DFT results

Crystal, Symmetry, System, Method, Remark, Principal ²⁷Al hyperfine coupling of smallest magnitude [MHz], Aluminum-27 A-tensor principal value ranked second by magnitude [MHz], Principal ²⁷Al hyperfine coupling of largest magnitude [MHz]
wurtzite AlN, P63mc, "O on N's site next to interstitial H, charge +1, spin 1/2, about Cs symmetry, nucleus: Al with 4 N at 1.88 to 1.90 Å, 3.96 Å from the atom with the most spin, mean of 2 alike", hybrid DFT (HSE06), this charge is never the stable one; the isotropic part lacks core polarization, 23.8, 23.9, 33.3
α-Al2O3, R-3c, "Mg on Al's site next to interstitial H, charge -1, spin 1/2, about C3 symmetry, nucleus: Al with 6 O at 1.83 to 2.02 Å, 3.65 Å from the atom with the most spin, mean of 3 alike", hybrid DFT (HSE06), this charge is never the stable one; the isotropic part lacks core polarization, 2.18, 2.42, 3.87